Simulation summary

* cubic yttrium oxide (Ia-3, no. 206), calcium substituting for yttrium next to fluorine substituting for oxygen, charge -1, spin 1/2, on the Y site with 6 O at a mean 2.28 Å, about C1 symmetry, nucleus: O with 4 Y at 2.21 to 2.30 Å, 4.55 Å from the atom with the most spin: HSE Fermi contact hyperfine coupling a_iso of ¹⁷O -15.8 MHz, anisotropic ¹⁷O hyperfine coupling constant b (A∥ = a + 2b) -3.53 MHz, spin density integrated over the atom's Voronoi cell 0.068 electrons, s-orbital spin population in the atom's PAW sphere 0.002 electrons, l = 1 component of the spin population in the atom's PAW sphere 0.014 electrons
* the reaction SiClOCH(CH3)2* → CH3CH(CH3)O* + SiCl* on Si/Ti-terminated Ti5Si3(0001): r2SCAN+rVV10//rev-vdW-DF2 (remark: the same calculation in rev-vdW-DF2 missed its lab check; run without spin, with rev-vdW-DF2's change with spin added; the program warned about an electronic state; the barrier may be too low, as DFT didn't follow the whole path) forward activation barrier from the adsorbed reactant 0.71 eV